second transition state in the aqueous cleavage of the Si-C bond of Si(OH)3-CH3 (a cluster model of a low-k organosilicate) by acid hydrolysis with H3O⁺, 1 further explicit water, etchant at 1 mol/L, dissociative path; at this point: H transfer
functional: B3LYP-D4/C-PCM
internuclear distance of the scissile Si–C bond to the leaving group: 3.015 Å
imaginary frequency (absolute value): 253 cm^-1